- (010)-oriented triclinic Pb$_{5}$Sn$_{2}$S$_{7}$ surface (P-1, triclinic), 13.0 Å thin film: rev-vdW-DF2 ionization energy 4.54 eV
- cubic Y$_{2}$RuNi (Fm-3m, cubic): DFT-HSE06 density of states within about 0.4 eV of the Fermi level 0.406 states/eV per atom
- monoclinic Ni$_{5}$O$_{8}$ (C2/m, monoclinic), neutral Ni vacancy defect (site 3 of 3), simulation box of 26 atoms: DFT-r2SCAN (remark: not the ground state) mean outward shift of the defect site's first shell of neighbours 0.045 Å, largest shift of a host atom 0.146 Å
- orthorhombic KSrCaBiO$_{5}$ (Imm2, orthorhombic): DFT-r2SCAN calculated band gap 1.81 eV
- triclinic Rb$_{3}$RhF$_{6}$ (P-1, triclinic), Ti-for-Rh substitution, 1 out of 4: r2SCAN+rVV10 net spin moment of the cell 1 μB, largest spin moment on one atom 0.746 μB
- (11-20)-oriented trigonal RaCa$_{2}$As$_{2}$ surface (P-3m1, trigonal), 12.2 Å thin film: vdW-DF-cx electron affinity 2.86 eV
- (001)-oriented cotunnite PbCl$_{2}$ surface (Pnma, orthorhombic), 10.0 Å thin film: DFT-HSE06 ionization energy 7.80 eV
- rhombohedral Ta$_{2}$RuNiSi$_{2}$ (R3m, rhombohedral), neutral Si antisite on the Ni site, simulation box of 24 atoms: SCAN+rVV10 net spin moment of the cell 0.001 μB, largest spin moment on one atom 0.001 μB
- hexagonal ZrCu$_{2}$Sn (P6$_{3}$/mmc, hexagonal), neutral Cu antisite on the Sn site, simulation box of 32 atoms: HISS density of states within about 0.4 eV of the Fermi level 0.153 states/eV per atom
- tetragonal CaCu$_{2}$Zn$_{2}$ (I4/mmm, tetragonal), neutral Zn vacancy defect, simulation box of 25 atoms: DFT (LDA) density of states within about 0.4 eV of the Fermi level 0.450 states/eV per atom
- (11-20)-oriented rhombohedral In$_{5}$NP$_{4}$ surface (R3m, rhombohedral), 4.0 Å thin film: DFT (LDA) calculated band gap 1.60 eV
- cubic IrCu$_{7}$ (Fm-3m, cubic), neutral Ir vacancy defect, simulation box of 32 atoms: SOGGA density of states within about 0.4 eV of the Fermi level 0.495 states/eV per atom